Computed values

HfMnB<sub>4</sub> in Pbam, double counting: fixed, kelvin: 600 | PBEsol+DMFT at 600 K with a fixed double counting | share of the density of states projected onto magnetic ions at the poorer gap edge in dynamical mean-field theory (0 if there is no gap or a wide band sets it) 0.0 %
Nb5Pd4P4 in I4/m | r²SCAN | calculated bandgap 0.00 eV